ScMgSi (space group No. 62) | DFT (r2SCAN) | net moment 0.10 μB/atom
RbTaSe3 (space group No. 36) | r2SCAN+rVV10 | volume 28.4 Å³/atom